First-principles data

ordered Sc0.75In0.25N (Cmmm) by PET-OMat-S (machine-learned potential) → volume 11.9 Å³/atom